Simulation summary

Calculations on a (1 0 0) slab of HfZr2CN2 (space group I4/mmm, No. 139) (9.7 Å thin film) with GGA-PBEsol yield a density of states within about 0.2 eV of the Fermi level of 0.384 states/eV per atom.